First-principles data

layer of C adatoms on the Al-terminated (10-11) surface of Ni₂Al₃, surface cell area 1.21 nm²
functional: r2SCAN+rVV10//rev-vdW-DF2
remark: not checked against measurements
E_f per adsorbate at 0.8 nm⁻² (average, referenced to CH₄(g) and H₂(g)): 1.06 eV
E_f per adsorbate at 4.1 nm⁻² (average, referenced to CH₄(g) and H₂(g)): 1.55 eV

adsorbate-free Ru(0001), C atom (bonded to O and Co, and to 2 Ru of the surface) of intact adsorbed Co(CO)3(NO), adsorbed at a surface density of 0.99 × 10¹⁴ per cm²
functional: r2SCAN on r2SCAN+rVV10 geometries
remark: partly dissociated, with a bond stretched by over 18%
atoms-in-molecules (AIM) charge on C in the ground state: 0.60 e
net Bader charge of the core-ionized carbon atom, core-hole charge included: -0.10 e
Bader electrons gained by the adsorbate upon core-hole creation (overestimates the charge transfer): 1.05

(101) surface of α-cristobalite SiO₂ with 4.9 Q³ silanols/nm², band of the O-H stretch of weakly hydrogen-bonded OH bonded to Si (the lower in wavenumber of 2 such; 4 modes per cell) at the reacting site before the step O-H* + MoOCl4 → O-MoOCl3* + HCl, cell area 1.6 nm²
functional: DFT (PBEsol)
remark: not checked against measurements
IR band intensity per simulation cell (electric field along the surface normal): 57 km/mol

tin interstitial in amorphous Zr₂Al₂O₇, q = +4, average of the lowest-energy sites of the cells
functional: r2SCAN meta-GGA
remark: this method missed its lab check; a learned potential made the glass
distance between Sn and the closest atom: 1.98 Å